DFT results

## ordered In0.25Ga0.5Al0.25Sb (P1), neutral interstitial Ga (Ga_{i}), periodic cell with 32 atoms
DFT-LDA results
calculated occupied-unoccupied gap: 0.000 eV

## ordered CdS0.5Se0.375Te0.125 (Pm), Cl replacing Se (ClSe) (site 1 of 3), 1/6 substitution
WC results
calculated occupied-unoccupied gap: 0.000 eV

## molybdenum ditelluride, Sb replacing Te (SbTe) in a sheet, x_Sb = 12.5%
HSE results
calculated occupied-unoccupied gap: 0.000 eV

## In3BiAlSb3 (R3m), Zn replacing Al (ZnAl), 1/4 substitution
DFT-LDA results
calculated occupied-unoccupied gap: 0.000 eV

## MoSSe (P3m1), neutral S vacancy (site 2 of 4), 36-atom cell
PBE+D3(BJ) results
calculated occupied-unoccupied gap: 0.105 eV

## ilmenite cadmium metastannate (R-3), neutral O vacancy defect (VO), periodic cell with 30 atoms
DFT-LDA results
calculated occupied-unoccupied gap: 0.000 eV

## HfSSe (P3m1), As replacing Se (AsSe) (site 2 of 4), x_As = 8.33%
SCAN results
calculated occupied-unoccupied gap: 0.000 eV

## Y4Sb2S3 (P-6m2)
rSCAN results
remark: doubtful: the k-points may have missed a band edge, or a crossing of bands
calculated occupied-unoccupied gap: 0.080 eV

## indium nitride, neutral In vacancy defect (VIn), periodic cell with 36 atoms
GGA-PBE results
calculated occupied-unoccupied gap: 0.000 eV

## Nb6AsP5 (C2), neutral As on the P site (AsP) (site 2 of 3), periodic cell with 36 atoms
HSEsol results
calculated occupied-unoccupied gap: 0.197 eV

## γ-germanium nitride, neutral Ge vacancy defect (VGe) (4-fold site), periodic cell with 28 atoms
PBE0@PBE results
calculated occupied-unoccupied gap: 1.782 eV

## Cd2HgZnSe4 (P3m1)
GGA-PBE results
calculated occupied-unoccupied gap: 0.056 eV

## Ge5Si (P6_3mc), P replacing Si (PSi), 1/6 substitution
MS2 results
calculated occupied-unoccupied gap: 0.000 eV

## HgTe (F-43m), Sb substituting for Te, 25% Sb
GGA-PBE results
calculated occupied-unoccupied gap: 0.000 eV

## CdHgZn4Te6 (P3m1), neutral Hg on the Te site (HgTe) (site 1 of 6), periodic cell with 36 atoms
GGA-PBE results
calculated occupied-unoccupied gap: 0.000 eV
calculated largest Eg near the Fermi energy: 0.210 eV

## ordered Si0.5Ge0.25Sn0.25 (P-4m2), biaxially strained by +2% in the (001) plane
DFT-LDA results
calculated occupied-unoccupied gap: 0.032 eV

## ordered InAs0.75P0.25 (P-43m)
WC results
calculated occupied-unoccupied gap: 0.000 eV

## ordered GaTe0.5Se0.25S0.25 (P3m1), neutral Ga vacancy defect (VGa) (site 4 of 4), periodic cell with 32 atoms
DFT-LDA results
calculated occupied-unoccupied gap: 0.000 eV

## ordered In0.25Ga0.75Se (P3m1), P replacing Se (PSe) (site 4 of 4), 1/16 substitution
DFT-LDA results
calculated occupied-unoccupied gap: 0.000 eV

## InOBr (Pmmn), S substituting for Br, 25% S
PBE0@PBE results
calculated occupied-unoccupied gap: 2.168 eV
total spin moment ms of the cell: 1 μ_B
maximum spin magnetic moment on a single atom: 0.449 μ_B

## ordered Mg0.4Zn0.6O (Imm2), N replacing O (NO) (next to 3 Mg and 1 Zn), x_N = 10%
HSE results
calculated occupied-unoccupied gap: 2.032 eV
total spin moment ms of the cell: 1 μ_B
maximum spin magnetic moment on a single atom: 0.556 μ_B

## cubic silver oxide
PBE+D4 results
calculated occupied-unoccupied gap: 0.026 eV

## Mg4AsCl5 (P31m), Te replacing Cl (TeCl) (site 2 of 2), 1/15 substitution
PBE0@PBE results
calculated occupied-unoccupied gap: 2.249 eV
total spin moment ms of the cell: 1 μ_B
maximum spin magnetic moment on a single atom: 0.344 μ_B

## Ge3Si (P3m1), Sn substituting for Ge (site 5 of 9), 1 in 27
GGA-PBE results
calculated occupied-unoccupied gap: 0.000 eV